Computed values

- dissociation of adsorbed SiCl3CH3 into adsorbed SiCl2CH3 and adsorbed Cl on the Ru/Si-terminated (110) surface of CsCl-type RuSi: harmonic transition-state theory on RPBE//rev-vdW-DF2 (remark: DFT didn't follow the whole path; the reactant is unbound in this method, so this means little) base-10 logarithm of the forward reaction rate constant in s⁻¹ at 200 °C 2.1, base-10 logarithm of the forward reaction rate constant in s⁻¹ at 300 °C 3.8, base-10 logarithm of the forward reaction rate constant in s⁻¹ at 400 °C 5.0
- reaction Al(Cp)* → Al* + (Cp)* on Al/Co-terminated CoAl(110): harmonic transition-state theory on RPBE//rev-vdW-DF2 base-10 logarithm of the forward reaction rate constant in s⁻¹ at 200 °C -3.7, base-10 logarithm of the forward reaction rate constant in s⁻¹ at 300 °C -1.0, base-10 logarithm of the forward reaction rate constant in s⁻¹ at 400 °C 1.0, lg(k_rev/s⁻¹) at 300 °C, site-normalised, unit coverages 10.0, log10 of the reaction probability per gas-surface collision at 300 °C 0.0
- SiBr2Cl(ads) → SiBr2(ads) + Cl(ads) on TiSi(210) (Si termination, b < c < a setting): harmonic transition-state theory on rev-vdW-DF2 (remark: this method missed its lab check on barriers) base-10 logarithm of the forward reaction rate constant in s⁻¹ at 200 °C 10.7, base-10 logarithm of the forward reaction rate constant in s⁻¹ at 300 °C 11.0, base-10 logarithm of the forward reaction rate constant in s⁻¹ at 400 °C 11.3, lg(k_rev/s⁻¹) at 300 °C, site-normalised, unit coverages 9.1
- reaction Ru(EtCp)2* + H* → Ru(EtCp)* + EtCpH* on Ru(10-15), EtCpH: 1-ethylcyclopentadiene: harmonic transition-state theory on r2SCAN+rVV10//rev-vdW-DF2 (remark: the same calculation in rev-vdW-DF2 missed its lab check on barriers; the saddle is only one stage's, and another may be higher; DFT didn't follow the whole path) base-10 logarithm of the per-site forward rate constant in s⁻¹ at 200 °C and unit coverages -3.0, base-10 logarithm of the per-site forward rate constant in s⁻¹ at 300 °C and unit coverages -0.3, base-10 logarithm of the per-site forward rate constant in s⁻¹ at 400 °C and unit coverages 1.5, lg(k_rev/s⁻¹) at 300 °C, site-normalised, unit coverages -15.1